Calculated properties

Formula & Space group & Case & Functional & Remark & Result \\
\hline
hydroxylated m-HfO$_2$($\bar{1}$11) slab with 2.3 singly coordinated and 2.3 bridge-bonded OH groups per nm² of surface & - & Cr atom (bonded to 6 C) of intact adsorbed Cr(CO)6, coverage = 0.76/nm2 & r2SCAN on r2SCAN+rVV10 geometries & a bond of the surface opens & initial-state Bader charge of Cr (no core hole) 1.22 e; Bader charge on core-ionised Cr, counting the hole's positive charge 0.98 e; Bader electrons gained by the adsorbate upon core-hole creation (overestimates the charge transfer) 0.18 \\
WN & Pm$\bar{3}$m, #221 & Cr incorporated on the W sublattice & r2SCAN meta-GGA & - & Bader charge on Cr 1.23 e; magnetic moment on the Cr atom 1.87 μB; V$_{rel}$ -3.2 Å³; minimum Cr-N distance 2.03 Å \\